Ba3Sn8Bi (P3m1) by DFT (r2SCAN) => density of states within about 0.4 eV of the Fermi level 0.442 states/eV per atom
Ta6Mo5Co (Immm), neutral C interstitial, 24-atom cell by r²SCAN+rVV10 => density of states within about 0.4 eV of the Fermi level 0.560 states/eV per atom
Ta4GaTe4Se4 (F-43m), germanium at the gallium position (Ge_Ga), 1/4 substitution by hybrid DFT (HSE06) => density of states within about 0.4 eV of the Fermi level 0.508 states/eV per atom
VWIr2 (Imma) by DFT (LDA) => density of states within about 0.4 eV of the Fermi level 0.723 states/eV per atom
Mg2LaAg (F-43m), neutral Ag vacancy, 64-atom cell by hybrid DFT (HSE06) => density of states within about 0.4 eV of the Fermi level 0.538 states/eV per atom
Nb3Mo3PtAl (R3), neutral platinum vacancy (V_Pt), 32-site supercell by DFT (r2SCAN) => density of states within about 0.4 eV of the Fermi level 0.946 states/eV per atom
ZrNbSb (Pnma) by hybrid DFT (HSE06) => density of states within about 0.4 eV of the Fermi level 0.379 states/eV per atom
TaW7 (P4/mmm), Nb substituting for Ta, 1 in 4 by SOGGA => density of states within about 0.4 eV of the Fermi level 0.402 states/eV per atom